First-principles data

compound, symmetry, case, functional, volume strain εV [%]
SnGeC14, P-4m2, at 4 GPa, DFT-PBE, -1.339